DFT results

formula	space group	method	remark	result	experimental value
tetragonal RaBaFeWO$_{6}$	I$\bar{4}$m2	r2SCAN+U	-	volume 13.9 Å3/atom	-
orthorhombic SnBrCl	Amm2	optB86b-vdW	-	ΔE$_{f}$ -1.00 eV atom⁻¹	-
monoclinic Rb$_{2}$La$_{2}$ZnTe$_{5}$	P2$_{1}$/m	r2SCAN+rVV10	-	calculated energy band gap 1.55 eV	-
orthorhombic VNiH$_{3}$	Cmcm	r2SCAN meta-GGA	-	ΔE$_{f}$ -0.12 eV atom⁻¹	-
monoclinic Cs$_{2}$CoMoCl$_{6}$	P2/c	r2SCAN+U+rVV10	-	calculated energy band gap 1.59 eV	-
hexagonal FeVO$_{3}$	P6$_{3}$/mmc	r2SCAN meta-GGA	-	magnetization M 0.66 Bohr magnetons per atom	FeVO3 (phase not stated): saturation moment per atom = 0.03 μB (4.2 K, at 11 kG, weak net moment, vibrating coil magnetometer)
trigonal Ca$_{3}$Mg$_{3}$Sb$_{4}$	P3m1	HSE06 hybrid DFT	-	calculated energy band gap 1.45 eV	-
monoclinic LiB$_{2}$F$_{7}$	C2/m	r2SCAN meta-GGA	-	density ρ 2.23 g/cm³; E$_{compound}$ − E$_{competing}$ phases 6 meV/atom; atomisation energy per atom 5.11 eV atom⁻¹	-
hexagonal TiCuAs	P$\bar{6}$2m	r2SCAN meta-GGA	-	magnetization M 0.00 Bohr magnetons per atom	-
tetragonal VMn$_{4}$B$_{2}$P	I4/mcm	r2SCAN meta-GGA	-	ΔE$_{f}$ -0.51 eV atom⁻¹	-
hexagonal HfNiZn	P$\bar{6}$2m	DFT (PBE)	-	ΔE$_{f}$ -0.43 eV atom⁻¹	-
orthorhombic U$_{3}$Pt$_{3}$Ga$_{8}$	Immm	r2SCAN meta-GGA	the magnetic order is undecided	magnetization M 0.62 Bohr magnetons per atom	-